Simulation summary

Q: What does HSE give for Ge replacing Al complexed with B replacing Al in 2H-AlN (charge 0, spin 1/2, about C1 symmetry, nucleus: N with 3 Al at 1.85 to 1.89 Å and 1 Ge at 2.03 Å, 2.03 Å from the atom with the most spin) (remark: this charge is never the stable one)?
A: The integrated p spin density inside the atomic PAW sphere is 0.104 electrons.

Task: estimate the HSE result for Pt replacing Al in alpha-Al₂O₃ (charge +2, spin 1/2, about C1 symmetry, nucleus: O with 3 Al at 1.87 to 2.02 Å and 1 Pt at 1.96 Å, 1.96 Å from the atom with the most spin, mean of 2 alike).
Answer: integrated p spin density inside the atomic PAW sphere 0.030 electrons

Q: What does HSE give for Zr on Hf's site next to a vacancy of O in HfO2 [Pca21] (charge +1, spin 1/2, on the O site with 3 Hf at a mean 2.10 Å, about C1 symmetry, nucleus: O with 3 Hf at 2.13 to 2.27 Å and 1 Zr at 2.16 Å, 2.16 Å from the atom with the most spin) (remark: the electron may be partly the host's own)?
A: The integrated p spin density inside the atomic PAW sphere is 0.009 electrons.

Q: What does HSE give for Ti replacing Ga complexed with Li replacing Ga in beta-Ga₂O₃ (charge 0, spin 1/2, on the Ga site with 4 O at a mean 1.84 Å and the Ga site with 6 O at a mean 2.00 Å, about C1 symmetry, nucleus: O with 3 Ga at 1.85 to 2.00 Å, 2.51 Å from the atom with the most spin)?
A: The integrated p spin density inside the atomic PAW sphere is 0.112 electrons.

Task: estimate the HSE result for C replacing O complexed with Al replacing Zr in monoclinic ZrO₂ (charge +2, spin 1/2, on the O site with 3 Zr at a mean 2.09 Å, about C1 symmetry, nucleus: O with 1 C at 1.38 Å and 2 Zr at 2.13 to 2.19 Å, 1.38 Å from the atom with the most spin).
Answer: integrated p spin density inside the atomic PAW sphere 0.036 electrons